Calculated properties

| Compound | Space group | Theory | Remark | RhAl–RhGa mixing energy (P213 endmembers as reference) [meV per atom] |
|---|---|---|---|---|
| ordered RhAl₀.₅Ga₀.₅ | P2₁ | TM | doubtful: it includes the strain energy of another functional's geometry | 0.551 |
| ordered RhAl₀.₁₂₅Ga₀.₈₇₅ | R3 | TM | doubtful: it includes the strain energy of another functional's geometry | 0.127 |